crystal & case & theory & remark & result \\
\hline
amorphous Al2O3 with 7.2 OH per nm² & surface Al atom (bonded to 5 O, and to Cl of the adsorbate; 2.0 Å below the adsorbate-free surface's top heavy atom) beside intact adsorbed ZrCl4, coverage 0.90 per nm² & PBEsol ΔSCF on r2SCAN+rVV10 geometries & its lab check passed, but had no case like this; one small patch, and a learned potential made the glass; the surface is metastable, as it has a lower form; a bond of the surface opens & Al 2p3/2 BE shift from the substrate signal 0.53 eV \\
bare RuAl(110) & surface Al atom (bonded to 6 Ru and 3 Al, and to Cl of the adsorbate; level with the adsorbate-free surface's top heavy atom) beside reacted SiHCl3 (split into Cl2Si (on Ru), H (on Ru) and Cl (on Al and Ru)), coverage 1.00 per nm² & r2SCAN ΔSCF on r2SCAN+rVV10 geometries & its lab check passed, but had no case like this; other products may be lower & Al 2p3/2 BE shift from the substrate signal 0.66 eV; Al 2p3/2 initial-state shift vs. the substrate line 0.79 eV; Al 2p3/2 XPS shift due to final-state effects, measured from the substrate's own peak -0.13 eV \\
clean NiAl(110) & surface Al atom (bonded to 6 Ni and 2 Al, and to O of the adsorbate; 0.2 Å above the adsorbate-free surface's top heavy atom) beside intact adsorbed EtOH, coverage 1.08 per nm² & PBEsol ΔSCF on r2SCAN+rVV10 geometries & its lab check passed, but had no case like this & Al 2p3/2 BE shift from the substrate signal 0.43 eV \\
AlN (10-10) face with all top aluminum sites singly occupied by NH2 and all top nitrogen sites singly occupied by hydrogen & Al atom (in AlClH2N; bonded to N and Cl, and to 2 N of the surface) of the adsorbed product of the step N-AlMeCl* + NH3 → N-AlCl(NH2)* + CH4 (earlier: AlMe2Cl monomer binds at N-H and loses Me as CH4), coverage 1.08 per nm² & r2SCAN ΔSCF on r2SCAN+rVV10 geometries & its lab check passed, but had no case like this; the product may have lower forms & Al 2p3/2 BE shift from the substrate signal 0.70 eV; Al 2p3/2 initial-state shift vs. the substrate line 0.27 eV; Al 2p3/2 XPS shift due to final-state effects, measured from the substrate's own peak 0.43 eV \\